1. monoclinic hafnium oxide, defect pair of an O monovacancy and substitutional In on the Hf site, oxygen site having 3 hafnium neighbours, mean distance 2.08 Å, excess of spin-up over spin-down worth 0 μB at charge +1 and 1 μB at charge 0: HISS (remark: one charge is never the lowest (negative U); such values missed their lab check) vertical emission energy if radiative (electron capture at charge +1) 0.64 eV, vertical photoionization energy (electron release from charge 0) 3.63 eV